Sn₃N₄ [I-43d]; PET-MAD-S 1.6 (machine-learned potential); heat of formation: 0.21 eV/atom
CsSnF₃ [Pm-3m]; GGA-PBEsol; heat of formation: -2.45 eV/atom
LiAuO₂ [C2/c]; GGA-PBEsol; heat of formation: -0.95 eV/atom
MgCd₂Se₃ [P6₃mc]; GGA-PBEsol (remark: doubtful: it includes the strain energy of another functional's geometry); heat of formation: -0.75 eV/atom
HfNb₃O₈ [R-3m]; GGA-PBEsol; heat of formation: -2.68 eV/atom
ScNb₃ [P2/m]; MACE-MPA-0 (machine-learned potential); heat of formation: 0.08 eV/atom
SnSrTi₂O₆ [P4/mmm]; MACE-MPA-0 (machine-learned potential); heat of formation: -2.82 eV/atom
Cs₂AgSbCl₆ [P4/mmm]; GGA-PBEsol; heat of formation: -1.29 eV/atom
Hg₃S₂Se [P31m]; GGA-PBEsol (remark: doubtful); heat of formation: -0.18 eV/atom
LaLuAl₂O₆ [R32]; GGA-PBEsol; heat of formation: -3.43 eV/atom
SnSi4C5 [R3m]; MACE-MPA-0+D3(BJ) (machine-learned potential); heat of formation: -0.03 eV/atom
Ag₂TlVO₄ [Pmn2₁]; PBE+U; heat of formation: -1.39 eV/atom
Zn₃SO₂ [Cmc2₁]; MACE-MPA-0+D3(BJ) (machine-learned potential); heat of formation: -1.30 eV/atom
AlBN₂ [P-6m2]; LDA; heat of formation: -0.66 eV/atom
Na₃SbS₃ [R3c]; PET-OMAD-S (machine-learned potential); heat of formation: -0.88 eV/atom
Hf₃ZrCN₃ [Pmm2]; PET-MAD-S 1.6 (machine-learned potential); heat of formation: -1.77 eV/atom